Computed values

| formula | symmetry | method | result |
|---|---|---|---|
| Zr<sub>2</sub>VTe<sub>6</sub> | C2/m | r2SCAN+rVV10 | sizes of spin moments (with spin-orbit coupling, V) 1.87 μB |
| CoIrZn<sub>6</sub> | Pmm2 | r2SCAN | sizes of spin moments (with spin-orbit coupling, Co) 1.38 μB |
| Rb<sub>2</sub>PuBr<sub>4</sub> | C2/m | r2SCAN+rVV10 | sizes of spin moments (with spin-orbit coupling, Pu) 5.27 μB; net spin moment (with spin-orbit coupling) 5.87 μB per formula unit |
| Tl3Cr2PuS6 | C2/m | r2SCAN | sizes of spin moments (with spin-orbit coupling, Cr) 2.87 μB; sizes of spin moments (with spin-orbit coupling, Pu) 4.38 μB; net spin moment (with spin-orbit coupling) 10.82 μB per formula unit |